- Sr₃As₄S₉ in Pna2₁: r²SCAN shifted to the HSE06 gap calculated absorption threshold measured from the band-gap energy 0.37 eV, absorption threshold for vertical transitions at α = 10 μm⁻¹ 2.59 eV, direct absorption coefficient at 589 nm 0.00 per μm, ideal solar cell efficiency for a 0.5 μm thick absorber with direct absorption only 10.7 %
- suredaite (PbSnS₃): r²SCAN+rVV10 shifted to the HSE06 gap calculated absorption threshold measured from the band-gap energy 0.22 eV, absorption threshold for vertical transitions at α = 10 μm⁻¹ 2.83 eV, direct absorption coefficient at 589 nm 0.99 per μm, ideal solar cell efficiency for a 0.5 μm thick absorber with direct absorption only 20.8 %